| Formula | Symmetry | System | Functional | Remark | Result |
|---|---|---|---|---|---|
| amorphous ternary oxide containing gallium and zinc in a mole ratio of 1 to 2 | - | O atom (bonded to 1 Ga and 2 Zn; 3.90 Å from the defect) at an O vacancy (charge +2; the missing O was bonded to 2 Ga and 1 Zn; nearest metals Zn at 2.8 Å, Ga at 2.9 Å, Ga at 3.0 Å, Zn at 3.0 Å and Ga at 3.3 Å) | LAK on r2SCAN geometries | such values missed their lab check; a learned potential made the glass; includes a lasting rearrangement of the glass; the sign means little, as η is near 1 | C_Q(¹⁷O) 4.53 MHz |
| bare β-Si3N4(0001) | - | surface Si atom (bonded to 3 N, and to O of the adsorbate; 0.2 Å below the adsorbate-free surface's top heavy atom) beside intact adsorbed HCOOH, coverage 0.67 per nm² | HSE06 ΔSCF on r2SCAN+rVV10 geometries | its lab check passed, but had no case like this; the surface is metastable, as it has a lower form; at best metastable, as a reacted form is lower | Si 2p3/2 binding energy (referenced to the vacuum level of the adsorbate-free surface, calibrated to one measured line) 106.61 eV; Si 2p3/2 BE shift from the substrate signal -0.21 eV |
| hydroxylated α-Al2O3(0001), with 15.3 bridging OH per nm² | - | reaction O-H* + O-Ta(OH)4* → (O)2Ta(OH)3* + H2O (condensation; following O-H* + TaCl5 → O-TaCl4* + HCl and then O-TaCl4* + H2O → O-TaCl3(OH)* + HCl and then O-TaCl3(OH)* + H2O → O-TaCl2(OH)2* + HCl and then O-TaCl2(OH)2* + H2O → O-TaCl(OH)3* + HCl and then O-TaCl(OH)3* + H2O → O-Ta(OH)4* + HCl; the grafted Ta is bonded to one O and two OH of the surface), 1.37 nm² cell | RPBE//r2SCAN+rVV10 | not checked against measurements | energy barrier 0.55 eV; back-reaction barrier from the surface-bound products 0.12 eV; overall activation energy (maximum energy increase from any state to any later state, including desorption) 0.55 eV |
| wurtzite GaN | - | Rh atom occupying a Ga lattice site (Rh_Ga), charge +2, atom: Ga with 4 N at 1.92 to 2.02 Å, 3.2 Å from the defect | HSE06 ΔSCF on r2SCAN geometries | such values missed their lab check, which had only other elements | ΔEB(Ga 2p) relative to the perfect crystal 0.88 eV |
| Cl on O's site in amorphous In-Ga oxide (In:Ga = 1:1) | - | Fermi level at the conduction band minimum, against ½Cl2 and ½O2 | DFT-HSE06 | a learned potential made the glass; not checked against measurements | site-to-site standard deviation of the formation energy in charge state +1 0.34 eV |
| ordered Hf0.5Zr0.5O2 | Pc, No. 7 | W atom occupying a Hf lattice site complexed with an Y atom occupying a Hf lattice site (W_Hf–Y_Hf), polar orthorhombic phase, Hf and Zr in alternate (001) planes, charge 0, spin 1/2, about C1 symmetry, nucleus: W with 7 O at 1.89 to 2.25 Å, part of the defect and with the most spin | DD-PBE0 on HSE06 geometries | transition-metal guests' couplings missed their lab check; the orbital term is left out, and may be large; the isotropic part lacks core polarization | axial hyperfine parameter b for ¹⁸³W (with A∥ = a + 2b) -32.9 MHz |
| HBr adsorbed on Br-terminated Si(100)-(2×1) with one Br per dimer atom | - | coverage 0.85 per nm², intact | r2SCAN+rVV10 | not checked against measurements | adsorption energy E_ads (negative = exothermic) -0.21 eV |
| a-InGaZnO4 with 6.9 surface OH sites per nm² | - | band of the O-H stretch of weakly hydrogen-bonded OH bonded to In and Zn (one mode per cell) at the reacting site after the step O-H* + O-SiH2(NHtBu)* → (O)2SiH2* + tBuNH2 (earlier: SiH2(NHtBu)2 binds at O-H and loses NHtBu as tBuNH2), 1.2 nm² cell | DFT-PBEsol | one small patch, and a learned potential made the glass; the product may have lower forms | avg. bond length (stretching bonds) 0.983 Å |
| AlTi2N | P63/mmc, No. 194 | Cr_i migration | DFT-r2SCAN | - | magnetic moment of Cr in the lowest-energy state 2.93 Bohr magnetons; relaxation volume in the lowest-energy state 12.3 Å3; closest Cr-Al contact in the lowest-energy structure 2.29 Å; closest Cr-Ti contact in the lowest-energy structure 2.54 Å |
| Mg-Ge codoped zincblende AlN with 8.33% and 8.33% of the cations replaced, respectively | - | stress-free, one quasi-random Al40Mg4Ge4N48 cell | DFT-r2SCAN | not checked against measurements | ΔE relative to wurtzite 27.6 meV per formula unit |
| fivefold site on the (100) surface of ScF3 | - | ligand transfer F* + BBr3 → Br* + BFBr2, which hands Br to a top Sc atom (originally bonded to 5 F), 1.62 nm² cell | RPBE//r2SCAN+rVV10 | r2SCAN+rVV10 missed its lab check on barriers; a higher saddle may lie on the way; a lower path may exist; a more strongly bound state lies off this path; the saddle covers only a later part of the step | overall energy barrier, desorption included (largest energy rise from any state to any later state) 0.33 eV |
| amorphous multicomponent oxide with In, Ga and Zn cations in a mole ratio of 10:1:1 | - | O atom (bonded to 3 In at 2.03 to 2.10 Å), defect-free, quenched sample 7 | LAK on r2SCAN geometries | such values missed their lab check; a learned potential made the glass; the sign means little, as η is near 1 | C_Q(¹⁷O) 3.72 MHz |